First-principles data

Crystal & Symmetry & Theory & Result & observed \\
\hline
B6Hf3Nb2 & Cmmm & DFT (r2SCAN) & states at the Fermi level 0.25 per eV per atom & - \\
Cs2SiTe4Zn & Fddd & r2SCAN+rVV10 & energy above hull 34 meV/atom; cohesive energy 3.01 eV/atom; density 4.56 g/cm³; formation energy with spin-orbit coupling -0.749 eV/atom & - \\
Sr & R-3m & DFT (r2SCAN) & plasma frequency 1.92 eV; rms Fermi velocity 2.62 ×10⁵ m/s; resistivity times mean free path 46.7 ×10⁻¹⁶ Ω m²; lowest plasma frequency 1.79 eV; highest plasma frequency 2.15 eV; resistivity times mean free path along best axis 44.6 ×10⁻¹⁶ Ω m² & - \\
CsGaO3Rb2 & C2/m & r2SCAN shifted to the HSE06 gap & refractive index at 589 nm (at 32° from c) 1.74; refractive index at 589 nm (along b) 1.77; refractive index at 589 nm (at 45° from a) 1.78 & - \\
MoTaZr & Imma & DFT (r2SCAN) & unscreened plasma energy of free electrons 4.35 eV; least unscreened plasma energy over polarisations 3.86 eV; lowest plasmon 19.42 eV; sunlight absorbed by an opaque piece 37 %; daylight through a 10 nm film 12 %; width of hyperbolic range 0.00 eV & - \\
Mg5Zn & Cm & DFT (r2SCAN) & calculated band gap 0.00 eV & - \\
FeRh2Zn & P4/mmm & DFT (r2SCAN) & unscreened plasma energy of free electrons 5.14 eV; least unscreened plasma energy over polarisations 4.29 eV; sunlight absorbed by an opaque piece 41 %; daylight through a 10 nm film 14 %; width of hyperbolic range 0.00 eV; mean interband ε2 from 800 to 2500 nm 20 & - \\
Sc5TiAl3 & P63/mcm & DFT (r2SCAN) & mean Bader charge (Sc) 1.25 e; mean Bader charge (Ti) 0.40 e; mean Bader charge (Al) -2.21 e & - \\
Mg2NbNi3Sb3 & Cc & DFT (r2SCAN) & calculated band gap 0.52 eV & - \\
BiZn2ScO6 & R3 & r2SCAN shifted to the HSE06 gap & refractive index at long wavelengths 2.13; electronic permittivity 4.55; refractive index at 589 nm 2.22; birefringence at long wavelengths 0.048; birefringence at 589 nm 0.051; Abbe number 16 & - \\
GaInO6Zn3 & Cm & DFT (r2SCAN) & elastic constant (C11) 214 GPa; elastic constant (C12) 124 GPa; elastic constant (C13) 122 GPa; elastic constant (C22) 248 GPa; elastic constant (C23) 139 GPa; elastic constant (C33) 241 GPa & - \\
Al3Si & Pm-3m & DFT (r2SCAN) & field gradient Vzz (Al) -0.77 ×10²¹ V/m²; field gradient's asymmetry (Al) 0.00; quadrupole coupling size (Al) 2.74 MHz; highest NQR line (Al) 0.821 MHz; field gradient Vzz (Si) 0.00 ×10²¹ V/m² & - \\
orthorhombic AsCu3S4 & - & DFT (r2SCAN) & bulk over shear modulus 2.21; longitudinal sound speed 5.38 km/s; transverse sound speed 2.86 km/s; mean sound speed 3.20 km/s; Debye temperature 362 K; minimum lattice thermal conductivity 0.90 W/(m K) & AsCu3S4 (phase not stated): longitudinal speed of sound 5.5 km/s (298 K, ultrasound), transverse speed of sound 3.3 km/s (298 K, ultrasound) \\
GaPtTi2 & P4/mmm & DFT (r2SCAN) & absorption of a small sphere in water (400 to 700 nm) 17 μm²/μm³; absorption of a small sphere in water (700 to 1350 nm) 5.3 μm²/μm³ & - \\
AuBa2Bi & Fm-3m & r2SCAN+rVV10 & electrons per atom (filled shells, Bi 6p) 4.8; band centre from the valence band top (filled shells, Bi 6p) -1.14 eV & - \\
Au5InK3 & Imma & DFT (r2SCAN) & interband ε2 (0.5 eV) 24; interband ε2 (0.75 eV) 17; interband ε2 (1 eV) 22; interband ε2 (1.25 eV) 26; interband ε2 (1.5 eV) 23; interband ε2 (2 eV) 17 & - \\
NRuV2 & P63/mmc & DFT (r2SCAN) & states at the Fermi level per eV per atom of its element (V 3d) 0.71; states at the Fermi level per eV per atom of its element (Ru 4d) 0.70; states at the Fermi level per eV per atom of its element (N 2p) 0.045 & - \\
ScYZn4 & F-43m & DFT (r2SCAN) & states at the Fermi level per eV per atom of its element (Y 4d) 1.01; states at the Fermi level per eV per atom of its element (Sc 3d) 1.48; states at the Fermi level per eV per atom of its element (Zn 3d) 0.013 & - \\
CRu2Y2Zn2 & C2/m & DFT (r2SCAN) & nearest neighbours (Ru–C) 1.87 Å; nearest neighbours (Zn–Zn) 2.52 Å; nearest neighbours (Y–C) 2.59 Å & - \\
LaIr3Ga2 & P6/mmm & DFT (r2SCAN) & states at Fermi level with spin-orbit coupling 0.55 per eV per atom & - \\
CeF6Mo & P312 & r2SCAN+U & magnetisation 0.35 T & - \\
Nd2MoTe3O12 & Pnma & r2SCAN+rVV10 shifted to the HSE06 gap & refractive index at long wavelengths 2.08; electronic permittivity 4.34; refractive index at 589 nm 2.14; birefringence at long wavelengths 0.138; birefringence at 589 nm 0.155; Abbe number 27 & - \\
Ag2S6Sb3 & C2/m & DFT (r2SCAN) & band centre from the Fermi level (filled shells, S 3p) -3.38 eV & - \\
La2Ni2O5 & C2/c & r2SCAN+U & field gradient Vzz (La) 19.4 ×10²¹ V/m²; field gradient's asymmetry (La) 0.12; quadrupole coupling size (La) 96.6 MHz; highest NQR line (La) 20.7 MHz & - \\
Bi2PdZr6 & P-62m & DFT (r2SCAN) & shear modulus 58.5 GPa; Young's modulus 150 GPa; Poisson ratio 0.28; density 8.69 g/cm³; hydrostatic bulk modulus 113 GPa; universal anisotropy index 0.13 & - \\
GaPdSr & P63/mmc & DFT (r2SCAN) & electrons per atom (filled shells, Pd 4d) 9.4; band centre from the Fermi level (filled shells, Pd 4d) -3.21 eV; electrons per atom (filled shells, Ga 4s) 1.5; band centre from the Fermi level (filled shells, Ga 4s) -6.32 eV; electrons per atom (filled shells, Ga 4p) 2.4; band centre from the Fermi level (filled shells, Ga 4p) -2.16 eV & - \\
K2NiF4-type CoLaO4Sr & I4mm & hybrid DFT (HSE06) & calculated band gap 2.72 eV & - \\
F2O3Os & P21/c & r2SCAN+rVV10 & formation energy -1.36 eV/atom & - \\
LaSSe & P4/nmm & hybrid DFT (HSE06) & calculated band gap 0.00 eV & - \\
BaLaMg2Rh & P4/mmm & DFT (r2SCAN) & field gradient Vzz (Ba) -2.39 ×10²¹ V/m²; field gradient's asymmetry (Ba) 0.00; quadrupole coupling size (Ba) 13.6 MHz; highest NQR line (Ba) 6.82 MHz; field gradient Vzz (La) -5.96 ×10²¹ V/m²; field gradient's asymmetry (La) 0.00 & - \\
Al3Au2HfRhZr2 & Amm2 & DFT (r2SCAN) & volume 17.9 Å³/atom & - \\
C14H16CdN2O6 & P21/c & r2SCAN+rVV10 & volume 9.3 Å³/atom & - \\